crystal & symmetry & case & method & remark & result \\
\hline
N2H4(ads) → NH2NH(ads) + H(ads) on Rh(211) at a Cl precoverage of 5.6 nm⁻² & - & 1.07 nm² surface supercell & rev-vdW-DF2 & not checked against measurements & reaction energy (each species adsorbed separately) 0.22 eV \\
initially bare 4H-SiC(11-20), after adsorbing 7.5 H per nm² & - & 1.07 nm² cell & RPBE//r²SCAN+rVV10 & r2SCAN+rVV10 missed its lab check on level shifts & shift of the vacuum level from the unmodified surface (against the potential deep in the slab) -0.52 eV \\
bixbyite diindium trioxide & Ia-3, No. 206 & pair made of Zn on the In site and Zn on the In site (Zn(In)–Zn(In)), global-minimum configuration found for each charge state & DFT-HSE06 & not checked against measurements & change in formation energy at a hydrostatic volume change of -1.5% (charge 0) -102 meV; change in formation energy at a hydrostatic volume change of +1.5% (charge 0) 85 meV; change in formation energy at -2% biaxial strain in the (001) plane in the most favourable orientation (charge 0) -348 meV; change in formation energy at +2% biaxial strain in the (001) plane in the most favourable orientation (charge 0) -9 meV; change in formation energy at -1% strain under uniaxial stress along [110] in the most favourable orientation (charge 0) -93 meV; change in formation energy at +1% strain under uniaxial stress along [110] in the most favourable orientation (charge 0) -19 meV \\
the reaction Ni(CH2CHCH2)(Cp)* → Ni(Cp)* + CH2CHCH2* on Si-terminated NiSi2(111) precovered with 5.2 CH2CHCH2 per nm² & - & 1.15 nm² cell & rev-vdW-DF2 & this method missed its lab check on clean surfaces' barriers; the barrier may be too high, as the path starts above the reactants' lowest state; counts from the reactant's rearranged layer; the top may be too high, as its layer is in a higher form than the reactant's; the search may have missed a lower arrangement of the layer; the path may rise further; a lower path may have been missed; only an estimate, as no saddle converged & energy of the transition state relative to the gas-phase reactant 3.23 eV \\
amorphous mixed oxide of indium, gallium and zinc in the atomic proportions 2:1:3 & - & O atom (bonded to 3 In and 1 Zn at 2.01 to 2.27 Å), non-defective cell, melt-quench realization 6 & r²SCAN with semicore states & such values missed their lab check; a learned potential made the glass & quadrupole coupling C_Q of ¹⁷O 2.61 MHz \\
bare a-Al2O3 surface & - & C atom (in CH3; bonded to 3 H, and to Al of the surface) of reacted GaMe3 (split into C2H6Ga (on O) and CH3 (on Al)), surface concentration Γ = 0.90 nm⁻² & HSE06 ΔSCF on r²SCAN+rVV10 geometries & not checked against measurements; one small patch, and a learned potential made the glass; other products may be lower & core-level C 1s binding-energy shift (relative to C bonded to 3 H and Ga in gaseous GaMe3) -0.75 eV \\
monolayer TaOF2 in the NbOI2 structure & - & optimized after seeding polar displacements & PBEsol with spin-orbit coupling & not checked against measurements; rough, as the gap is nearly or fully closed; it has no polar well & valence band maximum relative to the vacuum above (at S) -5.595 eV; conduction band minimum relative to the vacuum above (at Γ) -5.450 eV \\
adsorbate-free Ir(111) & - & N atom (in NH; bonded to H, and to 3 Ir of the surface) of the adsorbed product of the step NH2* → NH* + H* (earlier: NH2 is adsorbed alone), surface concentration Γ = 0.98 nm⁻² & PBEsol ΔSCF on r²SCAN+rVV10 geometries & the product may have lower forms & core-level N 1s binding energy (from the Fermi level, calibrated to one measured line) 398.40 eV \\